{"compound": "wurtzite ZnS", "space_group": "P6₃mc", "system": "S_Zn center", "method": "HSE06", "E(2+/+) - E_VBM [eV]": 0.35, "E_CBM - E(2+/+) [eV]": 3.09, "E(+/0) - E_VBM [eV]": 0.53, "E_CBM - E(+/0) [eV]": 2.91, "E(0/-) - E_VBM [eV]": 2.00, "E_CBM - E(0/-) [eV]": 1.44}
{"compound": "AgYTe₂ (101) surface", "space_group": "P-42₁m", "system": "outermost layer Te, subsurface AgTe, from the bulk band edges", "method": "r2SCAN+rVV10", "electron affinity (EA) [eV]": 4.2}